Within r2SCAN shifted to the HSE06 gap, Sr4RhNbO8 (space group Cmmm) is found to have a refractive index in the long-wavelength limit of 2.10, an electronic dielectric constant of 4.42, an index of refraction at 589 nm of 2.17, a double refraction at long wavelengths of 0.051, an optical anisotropy Δn (589 nm) of 0.070 and an Abbe number (ν_d) of 23. La5AlSi2O13 (space group Pm) was studied in r²SCAN, where its C44 equals 49.7 GPa, its C55 equals 56.9 GPa, its C66 equals 53.1 GPa, its C15 equals -0.6 GPa, its C25 equals 0.8 GPa and its C35 equals 0.9 GPa. CaGa2SiO6 (space group C2/c) was studied in r²SCAN, where its electron effective mass m* equals 0.44 m_e. Mg2Ag3Ga (space group Cmmm) was studied in r²SCAN, where its magnitude of C_Q(Ga) equals 16.6 MHz and its highest nuclear quadrupole resonance frequency of gallium equals 8.34 MHz. Within r2SCAN+rVV10, RhAuBi4 (space group C2/c) is found to have an average QTAIM charge of Rh of -0.63 e, an average QTAIM charge of Au of -0.66 e and an average QTAIM charge of Bi of 0.32 e. LaYAl2 (space group Amm2) was studied in r²SCAN, where its interband ε_2 averaged over 800–2500 nm equals 30. Within r²SCAN, BaSrIn (space group Pnma) is found to have a worst-axis resistivity scaling figure of merit ρ_0 × λ of 53.4 ×10⁻¹⁶ Ω m². K2RhNp3O12 (space group P1) was studied in r2SCAN+U, where its first-neighbor distance r(Np–O) equals 1.93 Å, its first-neighbor distance r(Rh–O) equals 1.94 Å and its first-neighbor distance r(K–O) equals 2.72 Å. The 119Sn Mössbauer spectrum of La4Sn2C (space group I4/mmm) was studied in r²SCAN, where its Sn isomer shift δ (vs. CaSnO3 or SnO2) equals 1.85 mm/s, its QS(Sn) equals 0.65 mm/s, its V_zz at the Sn nucleus equals -7.90 ×10²¹ V/m² and its η_Q(Sn) equals 0.00. Within r²SCAN, Na3ScTi2Se6 (space group C2/m) is found to have a hole effective mass along the a axis of 6.3 m_e and a m*_h,b of 43 m_e. K4P2O6·4H2O (space group Cc) was studied in HSE, where its calculated band-gap energy equals 6.0 eV. Ba9Al4 (space group I4/m) was studied in r²SCAN, where its total magnetic moment per atom equals 0.0 μ_B/atom. LiTlAl2Br8 (space group P-3) was studied in r2SCAN shifted to the HSE06 gap+SOC, where its ordinary index n_o at 589 nm (E ⊥ c) equals 1.92 and its refractive index n in the crystallographic c direction at λ = 589 nm equals 1.91. Within r2SCAN+SOC, K2NaI3 (space group Immm) is found to have a valence-band spin splitting Δ_v of 0.00 meV, a valence-band spin-splitting coefficient α of 0.00 eV Å, a spin-orbit-induced spin splitting in the conduction band of 0.00 meV and a spin-splitting coefficient α for conduction electrons of 0.00 eV Å. Within r2SCAN+rVV10, Rb3KCu2Sb2 (space group Pm) is found to have a Rb 4p orbital occupancy per atom of 6.0, a band center ε_4p − E_VBM of occupied Rb states of -12.14 eV, a K 3p orbital occupancy per atom of 6.0, a band center ε_3p − E_VBM of occupied K states of -14.91 eV, a Cu 3d orbital occupancy per atom of 9.8 and a band center ε_3d − E_VBM of occupied Cu states of -1.84 eV. LiGeNbO5 (space group Pnma) was studied in HSE, where its calculated lowest direct bandgap equals 5.43 eV and its bandgap calculated with spin–orbit coupling (SOC) equals 5.25 eV. Within r²SCAN, YAu2Ga2 (space group I4/mmm) is found to have a D(E_F) of 0.44 per eV per atom. Within r²SCAN, Ta6W3Ru (space group P21/m) is found to have a Fermi-level DOS projected onto Ta 5d orbitals (per eV per Ta atom) of 0.44, a Fermi-level DOS projected onto W 5d orbitals (per eV per W atom) of 0.45 and a Fermi-level DOS projected onto Ru 4d orbitals (per eV per Ru atom) of 0.24. The 99Ru Mössbauer effect in CrMn2Ru3 (space group C2/c) was studied in r²SCAN, where its average Mössbauer isomer shift (IS) referenced to ruthenium metal equals 0.01 mm/s. Within r2SCAN shifted to the HSE06 gap, Rb3Sn2(SO4)2Cl3 (space group C2/m) is found to have a refractive index in the long-wavelength limit of 1.73, an electronic dielectric constant of 3.00, an index of refraction at 589 nm of 1.77, a double refraction at long wavelengths of 0.046, an optical anisotropy Δn (589 nm) of 0.059 and an Abbe number (ν_d) of 25. Within r2SCAN+rVV10 shifted to the HSE06 gap, PaNBr (space group R-3m) is found to have an ordinary index n_o at 589 nm (E ⊥ c) of 1.38 and a refractive index n in the crystallographic c direction at λ = 589 nm of 0.85. Within r²SCAN, FeSi-type CrSi is found to have a bare conduction-electron plasma energy E_p of 2.03 eV, a lowest bulk plasmon energy of 21.47 eV, a solar absorptance of an opaque sample of 49 %, a visible transmittance T_vis at a film thickness of 10 nm of 23 % and an interband ε_2 averaged over 800–2500 nm of 29. Within r²SCAN, Ca2Cu5Ga5 (space group Pmmm) is found to have an ε″ (interband, 3 eV) of 10 and an ε″ (interband, 5 eV) of 6.8. Within r²SCAN, the 119Sn Mössbauer effect in ZnSnP4O12 (space group C2/c) is found to have a Sn isomer shift δ (vs. CaSnO3 or SnO2) of 4.72 mm/s, a QS(Sn) of -0.41 mm/s, a V_zz at the Sn nucleus of 4.80 ×10²¹ V/m² and a η_Q(Sn) of 0.45.